First-principles data

Crystal & Symmetry & Case & Theory & Work function φ [eV] \\
\hline
Y$_{2}$Rh$_{3}$Si & P6$_{3}$/mmc, no. 194 & (10$\bar{1}$0)-oriented surface, 9.5 Å slab & r2SCAN+SOC & 3.20 \\
NbNi$_{2}$Al$_{5}$ & I4/mmm, no. 139 & (100)-oriented surface, 9.8 Å slab & PBEsol & 4.51 \\
CoNiCu$_{3}$Al$_{5}$ & P4mm, no. 99 & (110)-oriented surface, 4.1 Å slab & PBEsol & 4.72 \\
AmP & Fm$\bar{3}$m, no. 225 & (110)-oriented surface, 10.0 Å slab & r2SCAN & 3.40 \\